Simulation summary

## In(OH)3 in R3c
r2SCAN+rVV10 results
formation energy: -1.37 eV/atom
experiment: In(OH)3 (cubic, Im-3): formation enthalpy -916 kJ/mol

## Cd2CsSe3 in C2/m, #12, no spin
r2SCAN+rVV10 results
formation energy: -0.81 eV/atom

## ZnBa2F6 in Cmce, #64
r2SCAN meta-GGA results
volume: 15.1 Å³/atom

## As8P8Te4 in P-1, #2
DD-RSH-CAM with spin-orbit coupling results
calculated excess of the least direct gap over the band gap by DD-RSH-CAM: 0.17 eV